Calculated properties

Calculations on CrGaV2O8 (space group C2/m) with WC yield an electron effective mass m* of 1.19 mₑ.

Calculations on BaCaGe4S10 (space group P1) with DFT-r2SCAN yield an electron effective mass m* of 0.45 mₑ.

With r2SCAN+D3(BJ)-ATM, we obtain for MgZn5S2Se4 (space group Cm) an electron effective mass m* of 0.16 mₑ.

With revTPSS, we obtain for YSc2Cu3O6 (space group C2/m) (remark: doubtful) an electron effective mass m* of 0.68 mₑ.

With DFT-PBEsol, we obtain for Ca3W2O9 (space group R-3m) an electron effective mass m* of 0.62 mₑ.

Calculations on NaInZrF6 (space group P312) with MS-B86bl yield an electron effective mass m* of 1.33 mₑ.

With MGGAC, we obtain for MgZn3STe3 (space group Pmm2) an electron effective mass m* of 0.25 mₑ.

With MS1, we obtain for SrPbBr2Cl2 (space group P-4m2) an electron effective mass m* of 0.56 mₑ.

Calculations on Sr3SeTe2 (space group Immm) with DFT-r2SCAN (remark: doubtful) yield an electron effective mass m* of 0.38 mₑ.

With r2SCAN+rVV10, we obtain for Pb2Hg4Se3S3 (space group P1) an electron effective mass m* of 0.43 mₑ.

Calculations on GaAlSb2 (space group Pmc21) with DFT (LDA) (remark: doubtful) yield an electron effective mass m* of 0.22 mₑ.

With DFT-r2SCAN, we obtain for CsKSeS (space group P3m1) an electron effective mass m* of 0.45 mₑ.

With DFT-PBEsol, we obtain for Cs6B2SO5 (space group Pm) an electron effective mass m* of 0.67 mₑ.

Calculations on Zn3CdO2Se2 (space group C2) with DFT-PBEsol yield an electron effective mass m* of 0.06 mₑ.

With DFT-PBEsol, we obtain for K3Y2LuTe6 (space group C2/m) (remark: doubtful) an electron effective mass m* of 0.45 mₑ.

Calculations on Ca2TlIO6 (space group R3) with DFT-HSE06 yield an electron effective mass m* of 0.92 mₑ.

With DFT-r2SCAN, we obtain for Mg5CdHfO8 (space group Immm) an electron effective mass m* of 0.35 mₑ.

With DFT-r2SCAN, we obtain for Mg2Cd2ZnTe5 (space group Imm2) an electron effective mass m* of 0.15 mₑ.

Calculations on BaSrLa4Ca2O10 (space group I422) with TASK yield an electron effective mass m* of 0.84 mₑ.

With DFT-r2SCAN, we obtain for Ba3GeS3O2 (space group Cmm2) an electron effective mass m* of 0.77 mₑ.

Calculations on SrZnO2 (space group P3121) with r2SCAN+D4 yield an electron effective mass m* of 0.38 mₑ.

With mBEEF, we obtain for Na3CdH5 (space group I4/mcm) an electron effective mass m* of 0.61 mₑ.

With DFT-r2SCAN, we obtain for Ga5Al3Sb8 (space group P3m1) an electron effective mass m* of 0.08 mₑ.

Calculations on SrGaAs (space group P3m1) with DFT-r2SCAN yield an electron effective mass m* of 0.31 mₑ.